Computed values

Crystal & Space group & Theory & Computed band gap [eV] \\
\hline
monoclinic WSi$_3$O$_8$ & C2 & GLLB-SC & 3.17 \\
rhombohedral GaLuO$_3$ & R$\bar{3}$ & DFT (LDA) & 3.69 \\